At the r²SCAN+rVV10 level, the ligand transfer F* + TiCl4 → Cl* + TiFCl3, which hands Cl to a top Zr atom (originally bonded to 6 F; already with 1 Cl in place of as many F) on (100) surface of β-ZrF₄ (1.54 nm² cell) (remark: not checked against measurements) shows a ΔE_ads before reaction (negative if bound) of -0.77 eV, a ΔE_r from isolated reactants to desorbed products of 0.28 eV, an E(adsorbed products) − E(separated reactants) of -0.34 eV and a desorption energy of the gaseous reaction product of 0.62 eV. According to rev-vdW-DF2//r²SCAN+rVV10, the etch step *ZrBr2 + HBr(g) → *ZrBr2-Br + H (on 1 O), where Br is shared with Zr (HBr splitting its H-Br bond; once the site has reacted with 2 HBr) on bare (001)-oriented monoclinic ZrO₂ surface (1.07 nm² cell) (remark: not checked against measurements; the surface is metastable, as it has a lower form) has a ΔE_ads prior to reaction (< 0 when bound) of -0.42 eV. According to RPBE//r²SCAN+rVV10, the reaction AlMe3 → AlMe2* + Me* (dissociative adsorption) on uncovered Re(0001) surface (1.05 nm² cell) (remark: not checked against measurements) has an adsorption energy of the reactant before it reacts (negative values mean binding) of -0.36 eV, an E(product) − E(separated reactants) of -0.80 eV and an energy of the product at the best site found, relative to the separated reactants of -0.91 eV. At the rev-vdW-DF2//r²SCAN+rVV10 level, the ligand transfer F* + SnCl4 → Cl* + SnFCl3, which hands Cl to a top Al atom (originally bonded to 3 O and 3 F) on (0001) surface of fluorinated α-Al₂O₃, 15.3 F atoms/nm² (1.37 nm² cell) (remark: not checked against measurements) shows a ΔE_ads before reaction (negative if bound) of -0.31 eV and a reaction energy ΔE = E(separated products) − E(separated reactants), lowest-energy surface structure found of 1.43 eV. According to HSE06-D3(BJ)//r²SCAN+rVV10, the reaction H2O(g) → OH* + H* (dissociative adsorption) at two atoms of one trimer (bare As and bare As) on clean InAs(111)B-(2×2) surface (1.92 nm² cell) (remark: not checked against measurements) has an adsorption energy of the reactant before it reacts (negative values mean binding) of -0.29 eV and an E(product) − E(separated reactants) of 0.47 eV. At the RPBE//r²SCAN+rVV10 level, the ligand transfer F* + SiCl2(CH3)2 → Cl* + SiFCl(CH3)2, which hands Cl to a top Al atom (originally bonded to 5 F) on α-AlF₃, (11-20) surface (1.39 nm² cell) (remark: not checked against measurements) shows a ΔE_ads before reaction (negative if bound) of 0.06 eV, a ΔE_r from isolated reactants to desorbed products of -0.03 eV, an E(adsorbed products) − E(separated reactants) of 0.19 eV and a desorption energy of the gaseous reaction product of -0.22 eV. At the r²SCAN+rVV10 level, the etch step (*N)2SiCl2 + HCl(g) → (*N)SiCl3 + *NH (HCl breaking the Si-N back bond; once the site has reacted with 1 HCl; the site also has a dative bond to *NH2) on β-Si₃N₄(0001) with Cl and NH coverages of 6.0 and 6.0 nm⁻² (1.50 nm² cell) (remark: not checked against measurements) shows a ΔE_ads prior to reaction (< 0 when bound) of -0.10 eV. According to rev-vdW-DF2//r²SCAN+rVV10, the reaction Si2H6(g) → SiH3* + SiH3* (dissociative adsorption) at the two atoms of one dimer (bare Si and bare Si) on otherwise H-covered 3C-SiC(001)-2×1 (1.52 nm² cell) (remark: not checked against measurements) has an adsorption energy of the reactant before it reacts (negative values mean binding) of -0.59 eV and an E(product) − E(separated reactants) of -2.76 eV. At the rev-vdW-DF2//r²SCAN+rVV10 level, the reaction GaCl3(g) + H* → GaCl2* + HCl(g) (exchange with a surface group; the molecule's Cl atom bonds to the surface group's H atom, and the rest of the molecule stays on the surface) at a surface In atom on H-passivated InN(0001) (H on three top atoms in four, 1.30 nm² cell) (remark: not checked against measurements) shows an adsorption energy of the reactant before it reacts (negative values mean binding) of -1.49 eV and a reaction energy after desorption of the gaseous product, relative to the separated reactants of -1.06 eV. At the r²SCAN+rVV10 level, the reaction O-Mn(C5H5)* + N2H4 → O-Mn(NHNH2)* + CpH (co-reactant's ligand exchange; following O-H* + MnCp2 → O-Mn(C5H5)* + CpH; the grafted Mn is bonded to one O and one OH of the surface) on hydroxylated α-cristobalite SiO₂(101) with 4.9 single silanols per nm² (1.63 nm² cell) (remark: not checked against measurements; the reference surface isn't in its lowest form) shows an adsorption energy of the reactant before it reacts (negative values mean binding) of -1.08 eV and an energy of the separated products relative to the separated reactants, at the best site found of 0.95 eV. According to r²SCAN+rVV10, the reaction H2O(g) → OH* + H* (dissociative adsorption; OH goes to the In atom and H to the P atom) at two bonded surface atoms (bare In and bare P) on (2×2) reconstruction of clean InP(111)A (1.80 nm² cell) (remark: not checked against measurements) has an adsorption energy of the reactant before it reacts (negative values mean binding) of -0.56 eV and an E(product) − E(separated reactants) of -0.33 eV. According to rev-vdW-DF2//r²SCAN+rVV10, the reaction N-H* + SiCl4 → N-SiCl3* + HCl (first ligand exchange) on TiN(111), with a full layer of NH in the places of the next N (0.93 nm² cell) (remark: not checked against measurements) has an adsorption energy of the reactant before it reacts (negative values mean binding) of -0.35 eV, a reaction energy after desorption of the gaseous product, relative to the separated reactants of -0.53 eV, an energy of the separated products relative to the separated reactants, at the best site found of -0.62 eV, a reaction energy excluding product desorption (separated reactants to adsorbed products) of -0.82 eV and an energy cost of desorbing the gaseous product from the surface of 0.29 eV. At the RPBE//r²SCAN+rVV10 level, the reaction SbCl3(g) → SbCl2* + Cl* (dissociative adsorption) at the two atoms of one dimer (bare Ge and bare Ge) on otherwise H-terminated Ge(001)-(2×1) (2.56 nm² cell) (remark: not checked against measurements) shows an adsorption energy of the reactant before it reacts (negative values mean binding) of 0.30 eV and an E(product) − E(separated reactants) of -0.98 eV. According to RPBE//r²SCAN+rVV10, the ligand transfer Cl* + Zn(C2H5)2 → C2H5* + ZnCl(C2H5), which hands C2H5 to a top Pd atom (originally bonded to 4 Cl) on α-PdCl₂, (110) surface (1.55 nm² cell) (remark: not checked against measurements) has a ΔE_ads before reaction (negative if bound) of 0.47 eV, a ΔE_r from isolated reactants to desorbed products of 0.05 eV, an E(adsorbed products) − E(separated reactants) of -0.14 eV and a desorption energy of the gaseous reaction product of 0.19 eV. At the ωB97M-V//r²SCAN+rVV10 level, the ligand transfer F* + BBr3 → Br* + BFBr2, which hands Br to a top Li atom (originally bonded to 5 F) on (100) LiF surface (1.18 nm² cell) (remark: not checked against measurements) shows a ΔE_ads before reaction (negative if bound) of -0.89 eV, a ΔE_r from isolated reactants to desorbed products of -0.43 eV, an E(adsorbed products) − E(separated reactants) of -0.83 eV and a desorption energy of the gaseous reaction product of 0.39 eV. According to rev-vdW-DF2//r²SCAN+rVV10, the reaction Cl(g) + H* → HCl(g) (abstraction by a radical) at a surface C atom on H-covered C(111) diamond (0.88 nm² cell) (remark: not checked against measurements) has an adsorption energy of the reactant before it reacts (negative values mean binding) of -1.31 eV and a reaction energy after desorption of the gaseous product, relative to the separated reactants of -0.15 eV. According to rev-vdW-DF2//r²SCAN+rVV10, the etch step (*Ge)(*Si)SiCl2 + Cl(g) → (*Ge)SiCl3 + *Si• (Cl• breaking the Si-Si back bond; once the site has reacted with 1 Cl2) on (100)-(2×1) Si₀.₅Ge₀.₅ with one Cl on each dimer atom (1.22 nm² cell) (remark: not checked against measurements; includes the strain of a crowded layer; one random arrangement of the alloy; without the halogen atom's spin-orbit coupling) has a ΔE_ads before reaction (negative if bound) of -0.46 eV. At the r²SCAN+rVV10 level, the reaction O-H* + Zr(NMe2)4 → O-Zr(NMe2)3* + HNMe2 (first ligand exchange) on dimerized silicon (100)-(2×1) whose dimers each carry one hydrogen atom and one OH group, the latter always on the same side of the row (1.18 nm² cell) (remark: not checked against measurements) shows a ΔE_ads of the pre-reaction complex (negative when bound) of -1.36 eV. At the HSE06-D3(BJ)//r²SCAN+rVV10 level, the etch step (*O)SiF3 + H2O(g) → *OH + SiF3(OH)(g) (H2O breaking the last Si-O back bond; once the site has reacted with 2 HF; the site also has a dative bond to *NH2) on a-Si₂N₂O (1.7 NH₂ nm⁻², 3.4 OH nm⁻², 3.4 NH nm⁻²) (at the Si that starts bonded to F at 1.64, F at 1.64, F at 1.67, N at 1.74 and O at 1.77 Å, whose 1.77 Å bond breaks, 1.18 nm² cell) (remark: not checked against measurements; one patch of a glass that a learned potential made; one site of one small amorphous model; the reference surface relaxed to a lower form; the surface is metastable, as it has a lower form) shows a ΔE_ads prior to reaction (< 0 when bound) of -0.53 eV and a ΔE_r for the most favorable site identified (isolated reactants → isolated products) of 0.04 eV. According to RPBE//r²SCAN+rVV10, the etch step *TiBr3 + HBr(g) → *TiBr3-Br + H (on 1 O), where Br is shared with Ti (HBr splitting its H-Br bond; once the site has reacted with 3 HBr) on bare anatase TiO₂(001) (1.28 nm² cell) (remark: not checked against measurements; the surface is metastable, as it has a lower form) has a ΔE_ads before reaction (negative if bound) of -0.08 eV. According to HSE06-D3(BJ)//r²SCAN+rVV10, the ligand transfer F* + AlCl2(CH3) → Cl* + AlFCl(CH3), which hands Cl to a top Hf atom (originally bonded to 5 F and 3 O) on fluorinated monoclinic HfO₂(-111) surface at a F coverage of 18.3 nm⁻² (1.31 nm² cell) (remark: not checked against measurements; the starting site has a lower form; the surface is metastable, as it has a lower form) has a ΔE_ads before reaction (negative if bound) of -1.54 eV and a reaction energy ΔE = E(separated products) − E(separated reactants), lowest-energy surface structure found of 0.11 eV. At the RPBE//r²SCAN+rVV10 level, the reaction O-H* + InMe2(dmp) → O-InMe(dmp)* + CH4 (first ligand exchange; dmp = 3-dimethylaminopropyl) on bixbyite In₂O₃(111) with a bridging hydroxyl coverage of 3.4 OH/nm² (1.78 nm² cell) (remark: not checked against measurements; a bond of the adsorbed molecule has already changed) shows an adsorption energy of the reactant before it reacts (negative values mean binding) of 0.20 eV. According to RPBE//r²SCAN+rVV10, the reaction N2H4 → NHNH2* + H* (dissociative adsorption) on bare wurtzite ZnO(10-10) (1.34 nm² cell) (remark: not checked against measurements) has an adsorption energy of the reactant before it reacts (negative values mean binding) of -1.09 eV and an E(product) − E(separated reactants) of -0.95 eV. At the rev-vdW-DF2//r²SCAN+rVV10 level, the ligand transfer F* + BCl3 → Cl* + BFCl2, which hands Cl to a top Sc atom (originally bonded to 5 F; already with 1 Cl in place of as many F) on ScF₃(100), fivefold site (1.62 nm² cell) (remark: not checked against measurements) shows a ΔE_ads before reaction (negative if bound) of -1.07 eV and a reaction energy ΔE = E(separated products) − E(separated reactants), lowest-energy surface structure found of -0.12 eV. According to HSE06-D3(BJ)//r²SCAN+rVV10, the reaction PH2C(CH3)3(g) → PHC(CH3)3* + H* (dissociative adsorption; PHC(CH3)3 goes to the Ga atom and H to the As atom) at two bonded surface atoms (bare Ga and bare As) on (2×2) reconstruction of clean GaAs(111)A (1.66 nm² cell) (remark: not checked against measurements) has an adsorption energy of the reactant before it reacts (negative values mean binding) of -1.09 eV and an E(product) − E(separated reactants) of -0.57 eV. According to ωB97M-V//r²SCAN+rVV10, the reaction AsH3(g) + Cl* → AsH2* + HCl(g) (exchange with a surface group; the two bonds swap partners) at a surface Sn atom next to Ge on Cl-terminated Ge(001)-(2×1) (2.56 nm² cell) (remark: not checked against measurements) has an adsorption energy of the reactant before it reacts (negative values mean binding) of -0.26 eV, a reaction energy after desorption of the gaseous product, relative to the separated reactants of -0.14 eV, a reaction energy excluding product desorption (separated reactants to adsorbed products) of -0.26 eV and an energy cost of desorbing the gaseous product from the surface of 0.12 eV. At the ωB97M-V//r²SCAN+rVV10 level, the ligand transfer F* + HBr → Br* + HF, which hands Br to a top Hf atom (originally bonded to 6 F) on (100) HfF₄ surface (1.52 nm² cell) (remark: not checked against measurements) shows a ΔE_ads before reaction (negative if bound) of -0.64 eV, a ΔE_r from isolated reactants to desorbed products of 0.23 eV, an E(adsorbed products) − E(separated reactants) of -0.25 eV and a desorption energy of the gaseous reaction product of 0.48 eV. At the HSE06-D3(BJ)//r²SCAN+rVV10 level, the etch step *GaF + *NH + HF(g) → *GaF-F + *NH-H (HF splitting its H-F bond over GaF and NH) on (10-10) face of GaN with one F adsorbed on each topmost Ga site and one H on each topmost N site (0.99 nm² cell) (remark: not checked against measurements) shows a ΔE_ads prior to reaction (< 0 when bound) of -0.54 eV and an energy change on forming the product from the separated reactants of 0.93 eV. According to r²SCAN+rVV10, the reaction Si2Cl6 → SiCl3* + SiCl3* (dissociative adsorption; SiCl3 = trichlorosilyl) on bare RuO2(110) (1.18 nm² cell) (remark: not checked against measurements; r2SCAN+rVV10's magnetism here may be an artefact) has an adsorption energy of the reactant before it reacts (negative values mean binding) of -1.27 eV, an E(product) − E(separated reactants) of -2.89 eV and an energy of the product at the best site found, relative to the separated reactants of -5.98 eV. According to HSE06-D3(BJ)//r²SCAN+rVV10, the reaction InMe3 → InMe2* + Me* (dissociative adsorption) on bare Cu2O(111) (1.24 nm² cell) (remark: not checked against measurements; a more strongly bound state lies off this path; includes a rearrangement of the surface; the gas binds more strongly elsewhere, from where a barrier would be higher; the reference surface relaxed to a lower form; the surface rearranged as it relaxed) has a ΔE_ads of the pre-reaction complex (negative when bound) of -2.14 eV. At the ωB97M-V//r²SCAN+rVV10 level, the reaction O-H* + Ti(NMe2)4 → O-Ti(NMe2)3* + HNMe2 (first ligand exchange) on hydroxylated bixbyite Y2O3(111), with 3.1 bridging OH per nm² (1.94 nm² cell) (remark: not checked against measurements; other bonds change too) shows an adsorption energy of the reactant before it reacts (negative values mean binding) of -2.35 eV.